According to LDA, PdPtS₂ (space group C2/m, monoclinic) has an average volume per atom of 16 Å³/atom. According to PBEsol, Hg₂SSe (space group R3m, rhombohedral) (remark: doubtful) has an average volume per atom of 27 Å³/atom.